First-principles data

Calculations on C$_{14}$H$_8$MnN$_8$ (C2/c) with r2SCAN+rVV10 yield a principal component of the electric field gradient at the manganese site of 1.90 ×10²¹ V/m², an EFG asymmetry parameter η at the Mn site of 0.19, a Mn NQCC (absolute value) of 15.2 MHz and a frequency of the uppermost Mn NQR line of 4.51 MHz.
With r2SCAN+U, we obtain for SrCu$_3$Pd$_4$O$_{12}$ (Im$\bar{3}$) a minimum Cu–O interatomic distance of 1.93 Å, a minimum Pd–O interatomic distance of 2.01 Å and a minimum Sr–O interatomic distance of 2.66 Å.
Calculations on Ti$_4$VFe (C2/m) with r²SCAN yield a Ti 3d orbital occupancy per atom of 3.0, a centre of gravity of the occupied Ti 3d states with respect to the Fermi energy of -1.45 eV, a V 3d orbital occupancy per atom of 3.9, a centre of gravity of the occupied V 3d states with respect to the Fermi energy of -1.39 eV, a Fe 3d orbital occupancy per atom of 6.9 and a centre of gravity of the occupied Fe 3d states with respect to the Fermi energy of -2.00 eV.
Calculations on Y$_4$ScAg$_3$ (Pmmm) with r²SCAN yield a site-projected magnetic moment of Sc of 0.14 Bohr magnetons.
With r²SCAN, we obtain for Sr2Ni3PdSb4 (P-4m2) a volume per atom of 21 Å3/atom.
Calculations on Nb$_7$Mn$_6$ (R$\bar{3}$m) with r²SCAN yield a volume per atom of 16 Å3/atom.
With r2SCAN+rVV10, we obtain for C$_{17}$H$_{17}$N$_3$O$_2$S (P2$_1$) an electron effective mass along b of 9.7 m_e and a m$_e$* (15° from [101]) of 27 m_e.
Calculations on La$_3$Ir (Cmcm) with r²SCAN yield a net spin moment with SOC of 0.15 μB per formula unit.
With r²SCAN, we obtain for Sc$_2$Cr$_4$Si$_3$C$_3$ (C2/c) a second-order elastic constant C$_{44}$ of 87.9 GPa, a second-order elastic constant C$_{55}$ of 90.6 GPa, a second-order elastic constant C$_{66}$ of 124 GPa, a second-order elastic constant C$_{15}$ of -0.7 GPa, a second-order elastic constant C$_{25}$ of -0.6 GPa and a second-order elastic constant C$_{35}$ of -4.7 GPa.
With r2SCAN+rVV10, we obtain for CsLiCu$_2$Cl$_4$ (I222) a b-axis hole effective mass of 1.6 m_e, a c-axis hole effective mass of 1.7 m_e and a hole effective mass along a of 2.7 m_e.
With r2SCAN+rVV10 shifted to the HSE06 gap, we obtain for NH4TlCl4 (I41/a) a direct absorption onset at α = 1 μm⁻¹ of 3.76 eV, a calculated excess of the optical onset over the energy gap of 0.04 eV, a direct absorption onset at α = 10 μm⁻¹ of 4.12 eV, a direct contribution to the absorption coefficient at 589 nm of 0.00 per μm and an ideal solar cell efficiency for a 0.5 μm thick absorber with direct absorption only of 0.4 %.
With r²SCAN, we obtain for Ca$_2$Pd$_2$Ga$_3$ (C2/m) a reflectivity (450 nm) of 51 %, a reflectivity (550 nm) of 56 %, a reflectivity (633 nm) of 55 % and a reflectivity (650 nm) of 55 %.
With r²SCAN, we obtain for Li$_3$PaGe$_2$Se$_6$ (C2/m) a heat of formation of -1.1 eV/atom.
With r²SCAN, we obtain for Mg$_6$Pt$_5$ (Cmmm) a heat of formation of -0.8 eV/atom.
Calculations on BaSrSiO$_4$ (P2$_1$/m) with r²SCAN yield a m$_h$* along [101] of 3.1 m_e and a b-axis hole effective mass of 8.6 m_e.
With r²SCAN, we obtain for WFe$_5$Si$_4$ (P4/mmm) a second-order elastic constant C$_{11}$ of 457 GPa, a second-order elastic constant C$_{12}$ of 96.2 GPa, a second-order elastic constant C$_{13}$ of 154 GPa, a second-order elastic constant C$_{33}$ of 468 GPa, a second-order elastic constant C$_{44}$ of 152 GPa and a second-order elastic constant C$_{66}$ of 130 GPa.